Calculated properties

Experiment gives PbTe (Fm-3m) a band gap of 0.29 eV (cubic, 300 K).
Q: What does DFT (PBE) give for rock-salt PbTe in Fm-3m?
A: The computed largest energy gap near the Fermi level is 0.608 eV and the computed gap between the highest occupied and lowest unoccupied levels is 0.608 eV.

Task: estimate the DFT (r2SCAN) result for Ge substituting for As (site 5 of 5) in Ga2Al4PAs5 in P3m1 (1 in 15).
Answer: computed largest energy gap near the Fermi level 1.144 eV and computed gap between the highest occupied and lowest unoccupied levels 0.000 eV

Task: estimate the DFT (r2SCAN) result for trigonal GaAl5As6 in P3m1.
Answer: computed largest energy gap near the Fermi level 1.719 eV and computed gap between the highest occupied and lowest unoccupied levels 1.719 eV

Task: estimate the PBE+D3(BJ) result for a neutral Sb vacancy in InAlAsSb in Pmm2 (32-atom cell).
Answer: computed largest energy gap near the Fermi level 0.487 eV and computed gap between the highest occupied and lowest unoccupied levels 0.000 eV

Q: What does hybrid DFT (HSE06) give for rhombohedral ordered AlP0.75Sb0.25 in R3m?
A: The computed largest energy gap near the Fermi level is 0.785 eV and the computed gap between the highest occupied and lowest unoccupied levels is 0.785 eV.

Q: What does DFT (LDA) give for rhombohedral ScZnInO4 in R3m?
A: The computed largest energy gap near the Fermi level is 1.723 eV and the computed gap between the highest occupied and lowest unoccupied levels is 1.723 eV.

Q: What does HSE06@PBE give for the point defect O_i (q = 0) in rhombohedral YInN2 in R-3m (28 atoms per supercell)?
A: The computed largest energy gap near the Fermi level is 2.861 eV and the computed gap between the highest occupied and lowest unoccupied levels is 2.861 eV.

Task: estimate the DFT (PBE) result for tetragonal ordered Mg0.5Cd0.25Zn0.25S in I-42m (at a (001) biaxial strain of +1.2%).
Answer: computed largest energy gap near the Fermi level 2.231 eV and computed gap between the highest occupied and lowest unoccupied levels 2.231 eV

Task: estimate the PBE0@PBE result for the point defect V_Hf (q = 0) (site 1 of 2) in tetragonal ordered Hf0.75Zr0.25O2 in P-42m (24 atoms per supercell).
Answer: computed largest energy gap near the Fermi level 2.884 eV, computed gap between the highest occupied and lowest unoccupied levels 2.615 eV, total spin moment per cell 4 μB and maximum local spin moment 0.437 μB

Q: What does DFT (PBE) give for the point defect Ca_Mg in cadmium dolomite (Mg0.5Cd0.5CO3) (site fraction 1/4)?
A: The computed largest energy gap near the Fermi level is 3.403 eV and the computed gap between the highest occupied and lowest unoccupied levels is 3.403 eV.

Task: estimate the HSE06@PBE result for a neutral Hg-on-Ba antisite in BaHgO2 in R-3m (28-atom cell).
Answer: computed largest energy gap near the Fermi level 3.194 eV and computed gap between the highest occupied and lowest unoccupied levels 3.194 eV

Q: What does PBE0 give for trigonal GaAlNP in P3m1 (ε_biaxial = -1%, strain plane (0001) in the ordered-cell basis)?
A: The computed largest energy gap near the Fermi level is 0.484 eV and the computed gap between the highest occupied and lowest unoccupied levels is 0.484 eV.

When Si3N4 (amorphous) is measured, the band gap is 5.0 eV (stoichiometric).
Q: What does hybrid DFT (HSE06) give for β-Si3N4?
A: The computed largest energy gap near the Fermi level is 5.842 eV and the computed gap between the highest occupied and lowest unoccupied levels is 5.842 eV.

Task: estimate the mBJ result for the point defect Sb_Te in tetragonal ordered Cd0.5Hg0.5Te in P-4m2 (site fraction 1/16).
Answer: computed largest energy gap near the Fermi level 0.680 eV and computed gap between the highest occupied and lowest unoccupied levels 0.000 eV

In the lab, Ta2O5 (phase not stated) shows a band gap of 4.2 eV (300 K).
Task: estimate the DFT (PBEsol) result for monoclinic Ta2O5 in C2/m.
Answer: computed largest energy gap near the Fermi level 3.014 eV and computed gap between the highest occupied and lowest unoccupied levels 3.014 eV

Experiment gives unstrained TiO2 (phase not stated) a band gap of 3.1 eV (approximate).
Task: estimate the hybrid DFT (HSE06) result for CaCl2-type TiO2 (at a (100) biaxial strain of -1.2%).
Answer: computed largest energy gap near the Fermi level 3.434 eV and computed gap between the highest occupied and lowest unoccupied levels 3.434 eV

Q: What does DFT (r2SCAN) give for Mg substituting for Na in NaNCO in R3m (25% Mg)?
A: The computed largest energy gap near the Fermi level is 3.966 eV and the computed gap between the highest occupied and lowest unoccupied levels is 0.000 eV.

Experiment gives undoped C (graphite, P63/mmc) a band gap of 0.0 eV (0 K).
Q: What does mBJ give for the point defect H_i (q = 0) in graphite (C) in P6_3/mmc (36 atoms per supercell)?
A: The computed largest energy gap near the Fermi level is 0.744 eV and the computed gap between the highest occupied and lowest unoccupied levels is 0.744 eV.

Task: estimate the rSCAN result for orthorhombic ordered Ga0.5Al0.5P0.5As0.5 in Pmm2.
Answer: computed largest energy gap near the Fermi level 1.559 eV and computed gap between the highest occupied and lowest unoccupied levels 1.559 eV

Q: What does DFT (r2SCAN) give for the point defect V_S (q = 0) (site 3 of 5) in monoclinic ordered ZrSnS3.5Se0.5 in Cm (24 atoms per supercell)?
A: The computed largest energy gap near the Fermi level is 0.573 eV and the computed gap between the highest occupied and lowest unoccupied levels is 0.573 eV.

Q: What does HSE06@PBE give for LaBiO3 in R3c?
A: The computed largest energy gap near the Fermi level is 4.332 eV and the computed gap between the highest occupied and lowest unoccupied levels is 4.332 eV.

Q: What does PBE+D3(BJ) give for trigonal ordered W0.5Mo0.5STe in P3m1?
A: The computed largest energy gap near the Fermi level is 0.406 eV and the computed gap between the highest occupied and lowest unoccupied levels is 0.406 eV.

Q: What does MS2 give for the point defect Sc_Al (q = 0) (site 1 of 2) in monoclinic ordered Sc0.25In0.25Al0.5N in P2/m (32 atoms per supercell)?
A: The computed largest energy gap near the Fermi level is 2.082 eV and the computed gap between the highest occupied and lowest unoccupied levels is 2.082 eV.

Task: estimate the DFT (PBE) result for AlGaAs2 in Cm.
Answer: computed largest energy gap near the Fermi level 1.046 eV and computed gap between the highest occupied and lowest unoccupied levels 1.046 eV